DFT results

Formula & Theory & Pb-H internuclear separation (center-ligand) [Å] & IAO net atomic charge on the central lead atom [e] & Bader charge of the central Pb atom [e] \\
\hline
gaseous PbH2 & PBE0-D3(BJ) & 1.840 & 0.32 & 0.74 \\